Calculations on the (001) surface of orthorhombic CaTiO3 [Pnma] (8.0 Å film) with DFT-PBEsol yield a VBM depth below vacuum of 6.14 eV. Calculations on GaSc₃N₄ [Pmmm] with DFT-HSE06 yield a theoretical widest band gap in the vicinity of the Fermi level of 1.466 eV and a theoretical energy separation between the highest filled and lowest empty states of 1.466 eV.